Computed values

At the HSE06 level, the ($\mathrm{O_{C}}$ + $\mathrm{V_{Si}}$) complex in β-silicon carbide (3C polytype, charge +1, spin 3/2, about C3v symmetry, nucleus: C with 4 Si at 1.88 to 1.89 Å, 2.91 Å from the atom with the most spin, mean of 3 alike) (remark: a state with opposed spins is lower; not HSE06's ground state) shows a ¹³C hyperfine tensor eigenvalue with the smallest absolute value of 4.35 MHz, a ¹³C hyperfine principal value A$_2$ (intermediate in magnitude) of 4.39 MHz, a largest-magnitude principal component of the carbon-13 HFC tensor of 9.30 MHz and a core-polarization correction to the ¹³C Fermi-contact hyperfine coupling of -1.58 MHz.